Computed values

Zr6MnInBi (space group P-6) was studied in DFT-LDA, where its near-Fermi-level density of states (DOS, window half-width ≈ 0.4 eV) equals 1.062 states/eV per atom.
The (001) facet of NbIr₂ (space group I4₁/amd) (film thickness 18.0 Å) was studied in DFT-LDA, where its work function φ equals 5.15 eV.
Within MS-B86bl, Ti at the Zr position in Hf₂Zr₂Al₃ (space group P6/mmm) (1 of 12 replaced) is found to have a near-Fermi-level density of states (DOS, window half-width ≈ 0.4 eV) of 0.572 states/eV per atom.
Within BEEF-vdW, a neutral La vacancy (next to 1 La, 12 Rh and 3 Sr) in SrLa3Rh8 (space group R3m) (36-atom cell) is found to have a near-Fermi-level density of states (DOS, window half-width ≈ 0.4 eV) of 0.913 states/eV per atom.
Within r²SCAN, Sn₂CdHgS₄ (space group P2/m) is found to have a density ρ of 5.405 g/cm3, an average nearest-neighbor distance ⟨dNN⟩ of 2.842 Å, an avg. distance from Hg to its 12 NNs of 3.672 Å and an avg. distance from Cd to its 12 NNs of 3.672 Å.
Within r²SCAN, a neutral vacant Ba site (9-fold site) in Ba₃Mg₂Cu₂Sb₄ (space group P-3m1) (44-atom simulation cell) is found to have a mean outward relaxation of the nearest neighbours around the defect of -0.012 Å and a maximum host-atom displacement of 0.086 Å.
FePt₂Ga (space group I4/mmm) was studied in HSE (remark: doubtful: it includes the strain energy of another functional's geometry), where its E_f equals -0.68 eV atom⁻¹.
The (11-20) facet of Hf₃N (space group P6₃22) (film thickness 13.8 Å) was studied in optPBE-vdW, where its calculated E_gap equals 0.00 eV.
The (100) facet of GaAl₂AsSb₂ (space group I-4m2) (film thickness 10.6 Å) was studied in HISS, where its calculated minimum vertical band gap equals 1.595 eV.
CaPbMoO₅ (space group Imm2) was studied in r2SCAN+rVV10, where its median optical transition energy equals 6.894 eV and its mixing energy relative to Pb₂MoO₅ and Ca₂MoO₅ in the I4mm structure equals -4.149 meV per atom.
The (110) facet of Rh₈Cu (space group I4/mmm) (film thickness 11.3 Å) was studied in BLYP, where its near-Fermi-level density of states (DOS, window half-width ≈ 0.2 eV) equals 1.699 states/eV per atom.
Pd₆Ge₂As (space group P-62m) was studied in rMS-RPBEl, where its near-Fermi-level density of states (DOS, window half-width ≈ 0.2 eV) equals 0.194 states/eV per atom.